formula, case, method, remark, result
amorphous In-Zn mixed oxide with a molar In-to-Zn ratio of 5:1, "O atom (bonded to 2 In and 2 Zn; 2.89 Å from the defect) at an O vacancy holding one H (charge +1; as H on metal; the missing O was bonded to 3 In; nearest metals In at 2.0 Å, In at 2.3 Å, In at 2.3 Å, Zn at 3.0 Å and In at 3.4 Å)", HSE06 on r2SCAN geometries, such values missed their lab check; a learned potential made the glass, C_Q(¹⁷O) -2.04 MHz
amorphous HfO2 with 6.7 OH per nm², "F atom (bonded to Si, and to Hf of the surface) of intact adsorbed SiMe3F, coverage 0.84 per nm²", r2SCAN on r2SCAN+rVV10 geometries, "one small patch, and a learned potential made the glass", "Bader charge on F in the ground state -0.87 e; F Bader charge (core-hole state, incl. hole charge) -0.07 e; increase in the adsorbate's Bader electron population with the core hole (an overestimate of the charge transfer) 0.09"
non-crystalline In–Ga–Zn oxide with [In]:[Ga]:[Zn] = 4:1:1, "O atom (bonded to 2 In and 1 Zn; 2.61 Å from the defect) at an O vacancy holding two H (charge 0; as two H on metals; the missing O was bonded to 3 In; nearest metals In at 2.1 Å, In at 2.2 Å, In at 2.2 Å, In at 3.0 Å and In at 3.4 Å)", r²SCAN, not checked against measurements; a learned potential made the glass; with the core hole its sign may differ, O 1s BE shift (initial state only) vs. mean O BE of the defect-free film 0.15 eV; initial-state O 1s core-level binding energy shift relative to the same atom in the defect-free structure 0.16 eV
clean bixbyite In2O3(111) surface, "C atom (bonded to 2 H, O and C) of intact adsorbed EtOH, adsorption density 0.56 nm⁻²", r2SCAN on r2SCAN+rVV10 geometries, -, "Bader charge on C in the ground state 0.50 e; C Bader charge (core-hole state, incl. hole charge) -0.58 e; increase in the adsorbate's Bader electron population with the core hole (an overestimate of the charge transfer) 0.15"
SiO2 (amorphous) on MoS2 (monolayer), Si atom (bonded to 3 O at 1.59 to 1.60 Å and 1 S at 2.33 Å; 2.6 Å from the defect's centre; 1.4 Å into the amorphous SiO2 from the interface) at an O vacancy (charge +2; 1.8 Å into the amorphous SiO2 from the interface) in a stack, PBEsol ΔSCF on HSE06+D3(BJ) geometries, atoms' shifts narrowly missed their lab check; one small model of the interface; includes a wider rearrangement of the stack; the frozen core made Si's shifts 12% too large in test molecules, "Si 2p chemical shift relative to the same atom in the absence of the defect 0.87 eV; contribution of initial-state effects to the silicon 2p XPS shift compared with the same atom without the defect 1.85 eV; screening part of the defect-induced Si 2p core-level shift (same atom, with vs. without the defect) -0.98 eV"
the aqueous reaction HOCl + Si(SiH3)4 → HCl + Si(SiH3)3(OSiH3), "undissociated molecules at 1 mol/L in pure water, no explicit solvent", LC-ωPBE-D3(BJ)/SMD//B3LYP-D4, checked against only a few measurements, Gibbs free energy of reaction at 25 °C -373.0 kJ mol⁻¹
reaction Rh(acac)(CO)2(g) + 19/6 O3(g) → Rh(s) + 3 CO2(g) + 4 CO(g) + 7/2 H2O(g), acac: acetylacetonate, RPBE//rev-vdW-DF2, "this method missed its lab check, putting depositions too far uphill", "E_elec(products) − E_elec(reactants) -20.59 eV; ΔG_rxn (200 °C, each gas at 1 bar) -25.11 eV; ΔG_rxn (300 °C, each gas at 1 bar) -26.02 eV; ΔG_rxn (400 °C, each gas at 1 bar) -26.92 eV"
amorphous InGaZnO4 with 6.9 OH per nm², "Ga atom (in C2H6GaO; bonded to O and C, and to 2 O of the surface) of the adsorbed product of the step O-GaEt2* + H2O → O-GaEt(OH)* + C2H6 (earlier: GaEt3 binds at O-H and loses Et as C2H6), coverage 0.86 per nm²", PBEsol ΔSCF on r2SCAN+rVV10 geometries, "its lab check passed, but had no case like this; one small patch, and a learned potential made the glass; the surface is metastable, as it has a lower form; its calibration, in a metal, may not carry over; the product may have lower forms", "Ga 2p3/2 core-level binding energy (CLBE, from the surface's pre-adsorption vacuum level, aligned to one measured peak) 1121.86 eV"
Cu(cyclo-CCHCHCHCH)* → Cu* + cyclo-CCHCHCHCH* on Cu(111), -, rev-vdW-DF2, -, "dTS(Cu-C), breaking bond 3.00 angstrom; TS imaginary mode frequency with a frozen slab (absolute value) 27 cm-1; net adsorbate charge at the transition state from Bader analysis -0.56 e; zero-point energy contribution to the forward activation barrier -0.02 eV"
the aqueous equilibrium [Co(H2O)6]²⁺ + C5H7NO4²⁻ ⇌ [Co(C5H7NO4)(H2O)3] + 3 H2O, "ligand, in any protonation state: L-glutamate", r2SCAN-D4/SMD//B3LYP-D4 with no outer waters, the same calculation in ωB97M-V/SMD missed its lab check; the method's mean absolute error on like measurements is 10.1 log units, base-10 logarithm of the binding constant K at 25 °C 20.8
"Ge(100)-(2×1), with one OH and one H on each dimer, and every OH on the same side of the row", "N atom (in C6H18N3Ti; bonded to 2 C and Ti; accepting an H bond from O; one of 3 alike) of the adsorbed product of the step O-H* + Ti(NMe2)4 → O-Ti(NMe2)3* + HNMe2, coverage 0.78 per nm²", r2SCAN ΔSCF on r2SCAN+rVV10 geometries, not checked against measurements; the product may have lower forms, N 1s photoemission binding-energy shift ΔEb from the N site bonded to 2 C and Ti in an isolated TDMAT molecule -0.37 eV; initial-state part of the N 1s shift (relative to N bonded to 2 C and Ti in gaseous Ti(NMe2)4) 0.73 eV; final-state (screening) part of the N 1s shift (relative to N bonded to 2 C and Ti in gaseous Ti(NMe2)4) -1.10 eV
"aqueous F⁻ attack on the Si-H bond of Si(SiH3)F2-H, a cluster model of silicon, in the presence of NH4⁺", "associative mechanism, 3 additional explicit waters, preformed etchant complex at 1 mol/L", r2SCAN-D4/SMD//B3LYP-D4, this method missed its lab check, "ΔG of the reactant complex vs. separated reactants (25 °C) 26.4 kJ mol⁻¹; Gibbs energy of the first transition state relative to the separated reactants (Si-F forms and Si-O forms, 25 °C) 51.6 kJ/mol; ΔG of the adduct intermediate with respect to the separate reactants at 25 °C 15.4 kJ mol⁻¹; free-energy change at 25 °C on going from the separated reactants to the second transition state (in which Si–H breaks and 3 H transfers occur) 45.2 kJ mol⁻¹; relative free energy of the product complex (PC) at 25 °C, with the sum of the isolated reactants set to zero -110.1 kJ mol⁻¹"